DFT results

[r²SCAN] InBiTe (Pnma), Sb substituting for Te, 6.25% Sb: cell parameter a = 17.45 Å, length of lattice vector b = 4.422 Å, lattice constant c = 5.640 Å, average nearest-neighbor distance at the 3-coordinate dopant site = 2.836 Å, volume change per atom = 0.472 %
[HSE] TaMo2C (P63/mmc), (11-20) surface, 7.5 Å film (remark: doubtful: it includes the strain energy of another functional's geometry): surface formation energy = 3.0 J/m²
[r²SCAN+rVV10] BaTiNiAs₂ (100) (#119), 8.0 Å film: theoretical VBM–CBM gap = 0.0 eV
[TASK] Sr₂CaP₄ (010) (#43), 4.3 Å film: theoretical VBM–CBM gap = 2.3 eV
[r²SCAN] Pb₃GeTe₁₂ (#139) (remark: doubtful: the cell and its end members may not have kept one structure): mixing energy relative to PbTe₃ and GeTe₃ in the P4/mmm structure = 1.885 meV atom⁻¹
[r²SCAN] TiPt₂SSe₅ (#156), I_S, 1 in 4: near-Fermi-level density of states (DOS, window half-width ≈ 0.4 eV) = 0.356 states/eV per atom
[HSE] Sr₃Au₂Ga₄ (001) (#12), 16.9 Å film: theoretical VBM–CBM gap = 0.0 eV
[HSE] Sr2Ag4SnGe3 (P-4m2), neutral Ge-on-Ag antisite (site 3 of 3), 30-atom cell: near-Fermi-level density of states (DOS, window half-width ≈ 0.4 eV) = 0.336 states/eV per atom
[r²SCAN+rVV10] ZrTi₂V₂N₅ (#139): cell volume per atom = 10 A^3/atom
[GGA-PBEsol] HfTiN (11-20) (#156), 15.5 Å film: WF = 3.2 eV
[GGA-PBEsol] IrCuZnGa, (100) film, about 10 Å thick, with Au for the outermost Cu: average nearest-neighbor distance = 2.568 Å, thickness between the outermost atoms = 8.513 Å, substituent–host nearest-neighbor distance in the film = 2.575 Å
[HSE] Zr8Bi (I4/mmm), (001) surface, 4.2 Å film (remark: doubtful: it includes the strain energy of another functional's geometry): surface formation energy = 1.4 J/m²
[AM05] ZrGa₂ (010) (#65), 6.4 Å film (remark: doubtful): WF = 3.7 eV
[r²SCAN] Co2Ni (I4/mmm), (100) surface, 4.9 Å film: near-Fermi-level density of states (DOS, window half-width ≈ 0.2 eV) = 0.802 states/eV per atom, spin polarization ratio near the Fermi energy = -62.27 %, maximum spin magnetic moment on a single atom = 2.022 Bohr magnetons
[SG4] In₅Al₂N₃As₄ (#160), Mg_In (site 5 of 5), 1 in 15 (remark: doubtful: it includes the strain energy of another functional's geometry): energy of substitution = -0.9 eV
[N12] IrRhNi₂Al₄, (11-20)-oriented slab, about 8 Å thick ({110} on the underlying cubic axes), with Ag for the outermost Al: near-Fermi-level density of states (DOS, window half-width ≈ 0.2 eV) = 0.605 states/eV per atom